Relaxed structures from a DFT study of a free-standing 2.97 nm thick (110) film of OsAl (Pm-3m); 14 atomic layers

They can include metastable forms, forms that only their symmetry keeps from distorting, and reference structures, such as a clean host or a free molecule. Many lattices were held, and may come from another functional.

A film (14 Al and 14 Os atoms), relaxed in PBEsol:
28
Lattice="2.9976 0 0 0 4.2392 0 0 0 42.6" pbc="T T F"
Al 0 2.12 7.464
Os 1.499 0 7.6
Os 1.499 2.12 9.643
Al 0 0 9.679
Os 1.499 0 11.766
Al 0 2.12 11.752
Al 0 0 13.89
Os 1.499 2.12 13.872
Os 1.499 0 16.005
Al 0 2.12 15.995
Al 0 0 18.124
Os 1.499 2.12 18.118
Os 1.499 0 20.244
Al 0 2.12 20.236
Al 0 0 22.364
Os 1.499 2.12 22.356
Os 1.499 0 24.482
Al 0 2.12 24.476
Al 0 0 26.605
Os 1.499 2.12 26.595
Os 1.499 0 28.728
Al 0 2.12 28.71
Al 0 0 30.848
Os 1.499 2.12 30.834
Al 0 2.12 32.921
Os 1.499 0 32.957
Os 1.499 2.12 35
Al 0 0 35.136

A film (14 Al and 14 Os atoms), relaxed in r2SCAN:
28
Lattice="2.9976 0 0 0 4.2392 0 0 0 42.6" pbc="T T F"
Al 0 2.12 7.514
Os 1.499 0 7.554
Al 0 0 9.642
Os 1.499 2.12 9.663
Os 1.499 0 11.749
Al 0 2.12 11.768
Al 0 0 13.878
Os 1.499 2.12 13.88
Os 1.499 0 16
Al 0 2.12 16
Al 0 0 18.122
Os 1.499 2.12 18.12
Os 1.499 0 20.242
Al 0 2.12 20.237
Al 0 0 22.363
Os 1.499 2.12 22.358
Os 1.499 0 24.48
Al 0 2.12 24.478
Al 0 0 26.6
Os 1.499 2.12 26.6
Os 1.499 0 28.72
Al 0 2.12 28.722
Al 0 0 30.832
Os 1.499 2.12 30.851
Os 1.499 0 32.937
Al 0 2.12 32.958
Os 1.499 2.12 35.046
Al 0 0 35.086
